crystal & system & method & remark & result \\
\hline
amorphous In-Ga oxide (In:Ga = 3:1) & O atom (bonded to 3 In and 1 Ga; 3.47 Å from the defect) at interstitial H (charge +1; as a hydroxyl; nearest metals Ga at 2.5 Å, In at 2.7 Å, Ga at 2.9 Å, Ga at 3.2 Å and In at 3.2 Å) & LAK on r²SCAN geometries & such values missed their lab check; a learned potential made the glass; the sign means little, as η is near 1 & C_Q(¹⁷O) -2.16 MHz \\
aq. reaction producing SiF$_{3}$(OGeH$_{3}$) + H$_{2}$O from SiF$_{3}$(GeH$_{3}$) + H$_{2}$O$_{2}$ & in pure water, 1 M undissociated molecules, continuum solvation only & ωB97M-V/C-PCM//B3LYP-D4 & checked against only a few measurements & free-energy change ΔG from reactants to products at 25 °C -467.4 kJ mol⁻¹ \\